SrAg4In8 in C2/m, No. 12
functional: r2SCAN+SOC
density of states within about 0.4 eV of the Fermi level: 0.311 states/eV per atom

RuCoAl in F-43m, neutral Al vacancy, 24-atom cell
functional: HSE06
density of states within about 0.4 eV of the Fermi level: 0.415 states/eV per atom
spin polarisation near the Fermi level: -44.28 %
net spin moment of the cell: 26.9 μB
largest spin moment on one atom: 2.348 μB

ZrTi2Fe3 in P4/mmm, No. 123
functional: r2SCAN+rVV10
remark: doubtful
density of states within about 0.4 eV of the Fermi level: 0.342 states/eV per atom

Nb8As3P5 in Pmm2, No. 25
functional: LDA
density of states within about 0.4 eV of the Fermi level: 0.302 states/eV per atom

Mg14CuAl in P-6m2, No. 187
functional: AM05
density of states within about 0.4 eV of the Fermi level: 0.354 states/eV per atom

TaNbW2 in Pmmm, No. 47, point defect V_Ta[0], 32-site supercell
functional: PBEsol
density of states within about 0.4 eV of the Fermi level: 0.715 states/eV per atom

1T-PtSe2, point defect Bi_Pt, 1/9 substitution
functional: optB88-vdW
density of states within about 0.4 eV of the Fermi level: 0.217 states/eV per atom

SrRuGe3 in I4mm, No. 107, point defect Os_Ru, 1/5 substitution
functional: PBEsol
density of states within about 0.4 eV of the Fermi level: 0.537 states/eV per atom

BaPt4B4 in I4/m, No. 87, point defect Ga_B, 1/12 substitution
functional: HLE17
density of states within about 0.4 eV of the Fermi level: 0.284 states/eV per atom

MgCuSnS4 in Imma, No. 74
functional: LDA
density of states within about 0.4 eV of the Fermi level: 0.660 states/eV per atom

MgY2Sc in P4mm, No. 99
functional: HISS
density of states within about 0.4 eV of the Fermi level: 0.978 states/eV per atom

Ag, point defect Ge_Ag, 1/27 substitution
functional: HSE06
remark: doubtful
density of states within about 0.4 eV of the Fermi level: 0.240 states/eV per atom

Ti2Rh9Zn in P4/mmm, No. 123, point defect V_Ti[0], 48-site supercell
functional: HISS
density of states within about 0.4 eV of the Fermi level: 0.560 states/eV per atom

Heusler TiCu2Al, point defect Cd_Al, 1/8 substitution
functional: optB88-vdW
density of states within about 0.4 eV of the Fermi level: 0.456 states/eV per atom

FeCoSn4 in I422, neutral Sn vacancy, 24-atom cell
functional: r²SCAN
density of states within about 0.4 eV of the Fermi level: 0.560 states/eV per atom
spin polarisation near the Fermi level: -32.88 %
largest spin moment on one atom: 2.663 μB

MnIn2SnO6 in R-3, No. 148, point defect V_In[0], 30-site supercell
functional: r2SCAN+rVV10
remark: not the ground state
density of states within about 0.4 eV of the Fermi level: 0.029 states/eV per atom
spin polarisation near the Fermi level: 99.48 %
net spin moment of the cell: 12 μB
largest spin moment on one atom: 4.471 μB

TiBi4 in C2/c, No. 15, point defect Hf_Ti, 1/6 substitution
functional: HISS
density of states within about 0.4 eV of the Fermi level: 0.463 states/eV per atom

YPd9In2 in P4/mmm, Cu substituting for Pd (site 4 of 4), 1 in 18
functional: SOGGA
density of states within about 0.4 eV of the Fermi level: 0.638 states/eV per atom

Zr3NbTe8 in R-3m, No. 166
functional: r²SCAN
density of states within about 0.4 eV of the Fermi level: 0.418 states/eV per atom

LaZrGe in P4/nmm, neutral Zr vacancy, 24-atom cell
functional: r²SCAN
density of states within about 0.4 eV of the Fermi level: 1.083 states/eV per atom

Ta2AgAl3 in P63/mmc, No. 194, point defect V_Ag[0], 36-site supercell
functional: PBEsol
density of states within about 0.4 eV of the Fermi level: 0.319 states/eV per atom

IrAl2O6 in P42/mnm, Hg substituting for Al, 1 in 8
functional: HSE06
density of states within about 0.4 eV of the Fermi level: 0.199 states/eV per atom

CaRuGa2 in R-3m, No. 166, point defect V_Ru[0], 32-site supercell
functional: SOGGA
density of states within about 0.4 eV of the Fermi level: 0.504 states/eV per atom

WAl5 in P6322, No. 182, point defect Au_Al (site 1 of 3), 1/30 substitution
functional: r²SCAN
density of states within about 0.4 eV of the Fermi level: 0.265 states/eV per atom